PBEsol on HSE06 geometries predicts that B on Si's site next to interstitial Mn in diamond cubic Si [Fd-3m] (charge 0, spin 2, about Cs symmetry, nucleus: Si with 4 Si at 2.35 to 2.46 Å and 1 Mn at 2.46 Å, 2.46 Å from the atom with the most spin, mean of 2 alike) (remark: the isotropic part lacks core polarization) has an isotropic ²⁹Si hyperfine coupling a of 3.18 MHz and an axial ²⁹Si hyperfine coupling b (A∥ = a + 2b) of 1.60 MHz.

hybrid DFT (HSE06) gives the F–B complex (F_C–B_C) in 4H-CSi [P6_3mc] (4H polytype, charge +1, spin 1/2, on the quasi-cubic site of C and the quasi-cubic site of C, about C1 symmetry, nucleus: Si with 4 C at 1.87 to 1.89 Å, 2.91 Å from the atom with the most spin) (remark: this charge is never the stable one; the isotropic part lacks core polarization) an isotropic ²⁹Si hyperfine coupling a of -31.7 MHz and an axial ²⁹Si hyperfine coupling b (A∥ = a + 2b) of -1.88 MHz.